formula & symmetry & system & method & remark & substitution energy [eV] \\
\hline
Ni2Si3 & P63/mmc, No. 194 & Al(Ni) defect, 1/12 substitution & DFT (r2SCAN) & - & 1.83 \\
TaVMoRu & P4mm, No. 99 & W(Mo) defect, 1/8 substitution & DFT (r2SCAN) & - & 0.18 \\
MgTi3N & R-3m, No. 166 & Zr(Ti) defect, 1/21 substitution & SG4 & doubtful: it includes the strain energy of another functional's geometry & 0.16 \\
TaAl & I41/amd, No. 141 & Ge(Al) defect, 1/18 substitution & rMS-RPBEl & doubtful: it includes the strain energy of another functional's geometry & 0.05 \\